Formula	Symmetry	Case	Method	Remark	Result
Mg2Zn3SeS4	I-4m2, No. 119	Va_{Se} center	r2SCAN with HSE06 band edges	further charges may be stable	(2+/0) transition level above the valence band 1.73 eV; (2+/0) transition level below the conduction band 1.80 eV; (0/-) acceptor level above the valence band 3.36 eV; (0/-) acceptor level below the conduction band 0.17 eV
tetragonal Ru2Ge3	-	Va_{Ru} center, site 2a at 0 0 0.25	r2SCAN with HSE06 band edges	further charges may be stable	(2+/2-) transition level above the valence band 0.41 eV; (2+/2-) transition level below the conduction band 0.37 eV
tetragonal BaWO4	-	Nb_{W} center	DD-RSH-CAM	-	(2+/+) double donor level above the valence band 2.11 eV; (2+/+) double donor level below the conduction band 6.15 eV; (+/0) donor level above the valence band 2.79 eV; (+/0) donor level below the conduction band 5.47 eV; (0/-) acceptor level above the valence band 3.06 eV; (0/-) acceptor level below the conduction band 5.21 eV
cubic BAs	-	Be_{B}-As_{B} pair	HSE06	-	(+/0) donor level above the valence band 1.22 eV; (+/0) donor level below the conduction band 0.61 eV; (0/-) acceptor level above the valence band 1.64 eV; (0/-) acceptor level below the conduction band 0.19 eV
monoclinic Cu2GeS3	Cc, No. 9	N_{S} center, site 4a at 0.38 0.08 0.13	r2SCAN with HSE06 band edges	-	(0/-) acceptor level above the valence band 0.06 eV; (0/-) acceptor level below the conduction band 1.14 eV
ordered Mg0.5Zn0.5Se	P-4m2, No. 115	F_{Se} center	HSE06	-	(+/-) transition level above the valence band 2.54 eV; (+/-) transition level below the conduction band 0.40 eV
KNaLaNbO5	P4/nmm	La vacancy	HSE06	-	(2+/0) transition level above the valence band 1.03 eV; (2+/0) transition level below the conduction band 4.04 eV
In2(CN2)3	R-3c	In vacancy	HSE06	-	(-/3-) transition level above the valence band 1.80 eV; (-/3-) transition level below the conduction band 1.57 eV
CuGaSeS	I2_12_12_1, No. 24	Si_{Ga} center	HSE06	-	(+/0) donor level above the valence band 1.72 eV; (+/0) donor level below the conduction band 0.02 eV
scheelite-type ScVO4	-	Sc_{V} center	r2SCAN with HSE06 band edges	further charges may be stable	(0/2-) transition level above the valence band 1.30 eV; (0/2-) transition level below the conduction band 2.68 eV
Cs3Bi2Br9 perovskite	-	Pb_{Bi} center	HSE06	-	(+/0) donor level above the valence band 0.47 eV; (+/0) donor level below the conduction band 2.67 eV; (0/-) acceptor level above the valence band 0.84 eV; (0/-) acceptor level below the conduction band 2.29 eV
ordered In0.875Al0.125P	F-43m, No. 216	Mg_{Al} center	DD-RSH-CAM	-	(0/-) acceptor level above the valence band 0.06 eV; (0/-) acceptor level below the conduction band 1.68 eV